## Y2Sc5GaN8 [C222], neutral Sc vacancy (site 1 of 4), 32-atom cell
r2SCAN meta-GGA results
avg. 1NN radial relaxation around the defect (+ outward, − inward): 0.232 Å
largest displacement of a host atom: 0.267 Å

## AlSc4Mg3 [P4/mmm, no. 123], neutral magnesium vacancy (14-fold site), 32-atom supercell, elemental reference states
GGA-PBEsol results
E_form: 1.8 eV

## Na2KAsI6 [R3, no. 146], substitutional antimony on the arsenic site, substitution level 1/4
HSE06 hybrid DFT results
calculated max. energy gap near EF: 3.177 eV
calculated occupied-unoccupied gap: 3.177 eV

## ULa6O12 [R-3, no. 148], neutral hydrogen in an interstitial position, 38-atom simulation cell
HSE06 hybrid DFT results
calculated max. energy gap near EF: 1.716 eV
calculated occupied-unoccupied gap: 1.471 eV
net spin magnetisation per cell: 1 Bohr magnetons
maximum atom-resolved spin moment: 1.072 Bohr magnetons

## Sn5Te6 [C2/m, no. 12], substitutional selenium on the tellurium site (site 1 of 3), substitution level 1/18
HISS results
electronic DOS in a window of about ±0.4 eV centered on the Fermi energy: 0.423 states/eV per atom

## strontium fluorotitanate, (110) film, ~9 Å thick, indexed on the ordered crystal's axes, outermost F replaced by Cl
HISS results
ionisation energy: 7.0 eV

## Rh2LaCa [P4/mmm, no. 123], neutral rhodium antisite on the lanthanum site, 32-atom supercell, elemental reference states
PET-OMat-S (machine-learned potential) results
E_form: 2.8 eV

## (001) TiHoGe surface [P4/nmm, no. 129], 7.6 Å thin film
PBEsol+SOC results
electronic DOS in a window of about ±0.2 eV centered on the Fermi energy: 1.566 states/eV per atom
maximum atom-resolved spin moment: 3.408 Bohr magnetons
largest magnitude of the atomic orbital moment μL: 3.648 Bohr magnetons

## AuPtB2 [F222, no. 22]
GGA-PBEsol results
remark: doubtful: two programs disagree under PBEsol
spectral reflectance at 589 nm: 39.85 %
refractive index n (λ = 193 nm): 1.631

## (001) Hf2MgS4 surface [C2/m, no. 12], 11.0 Å thin film
PET-OMat-S (machine-learned potential) results
surface energy per unit area: 1.6 J/m^2

## (010) CuPtLa2Mg4 surface [Amm2, no. 38], 4.3 Å thin film
mBEEF results
calculated Eg: 0.0 eV

## (110) Pd5Hf3 surface [P4/mmm, no. 123], 7.2 Å thin film
mBEEF results
remark: doubtful: it includes the strain energy of another functional's geometry
surface energy per unit area: 1.5 J/m^2

## Cu3AlS4 [I-42m], neutral Cu vacancy (site 2 of 2), 40-atom cell, from the pure elements
r2SCAN+D3(BJ)-ATM results
E_form: 1.9 eV

## A15 niobium stannide [Pm-3n, no. 223], substitutional lanthanum on the niobium site, substitution level 1/24
rMS-RPBEl results
remark: doubtful: it includes the strain energy of another functional's geometry
ΔE_sub: 1.9 eV

## InCu3BaS4 [Ama2, no. 40], substitutional aluminum on the indium site, substitution level 1/4
r2SCAN+SOC results
remark: doubtful: it includes the strain energy of another functional's geometry
ΔE_sub: -1.4 eV

## BiRu2Ba3O9 [P-3m1, no. 164]
PBEsol+DMFT results
largest lasting magnetic moment of any d shell in the paramagnetic regime: 1.678 Bohr magnetons
largest unscreened (instantaneous) d-shell local moment: 2.205 Bohr magnetons

## natrochalcite-type NaH3Co2Mo2O10
HSE06 hybrid DFT results
calculated max. energy gap near EF: 4.016 eV
calculated occupied-unoccupied gap: 4.016 eV
maximum atom-resolved spin moment: 2.710 Bohr magnetons

## (100) Ni2FeNb surface [I4/mmm, no. 139], 7.2 Å thin film
HSEsol results
net magnetization: 0.6 μB per atom

## LaY2In [I-4m2], (100) surface, 4.8 Å film
r2SCAN+SOC results
work function φ: 2.7 eV

## (10-10) Ru2Cr surface [P63/mmc, no. 194], 7.1 Å thin film
PBEsol+DMFT results
calculated Eg: 0.0 eV

## Al5InSb6 [Pm, no. 6], substitutional tin on the antimony site (site 6 of 6), substitution level 1/12
r2SCAN+rVV10 results
remark: doubtful: it includes the strain energy of another functional's geometry
ΔE_sub: 1.3 eV

## Fe4As4Te3Se [P1]
r2SCAN meta-GGA results
mean nearest-neighbour (NN) distance of selenium for a coordination number of 4: 2.554 Å

## Rh4Cu2Ag3 [Immm]
SOGGA results
remark: doubtful: it includes the strain energy of another functional's geometry
mixing enthalpy with respect to I4/mmm Rh4Cu5 and I4/mmm Rh4Ag5: 36.16 meV/atom

## Ca4Sr3 [I4/mmm, no. 139]
HSE06 hybrid DFT results
electronic DOS in a window of about ±0.2 eV centered on the Fermi energy: 1.094 states/eV per atom

## (100) GaIn2Te2Se surface [I4mm, no. 107], 8.4 Å thin film
HISS results
remark: doubtful: it includes the strain energy of another functional's geometry
surface energy per unit area: 0.1 J/m^2

## AlGaTe3 [Cc, no. 9]
DFT-LDA results
hole eff. mass (directional harmonic avg.): 0.278 mₑ

## Sn2O3 [R-3]
r2SCAN+rVV10 results
cell parameter a: 5.326 Å
cell length c: 20.46 Å
crystallographic density Dx: 5.657 g/cm^3
average nearest-neighbour interatomic distance: 2.084 Å
mean nearest-neighbour (NN) distance of tin for a coordination number of 3: 2.108 Å

## Ir2CoZn, (110) film, about 8 Å thick, with Ni for the outermost Co
HSE06 hybrid DFT results
net magnetization: 0.5 μB per atom

## (100) ScSrAs surface [P4/nmm, no. 129], 6.4 Å thin film
HSE06 hybrid DFT results
remark: doubtful
calculated minimum vertical band gap: 0.366 eV

## SrZnO2 [Pnma], (100) surface, 11.6 Å film
GGA-PBEsol results
ionisation energy: 5.0 eV

## ordered Sn0.125Ge0.25Si0.625 [P3m1, no. 156], substitutional phosphorus on the silicon site (site 4 of 10), substitution level 1/30
GFN1-xTB (tight binding) results
electronic DOS in a window of about ±0.4 eV centered on the Fermi energy: 0.198 states/eV per atom

## (001) manganese(II) carbonate surface [P2/c, no. 13], 11.6 Å thin film
MS-B86bl results
remark: not the ground state; doubtful: it includes the strain energy of another functional's geometry
surface energy per unit area: 0.3 J/m^2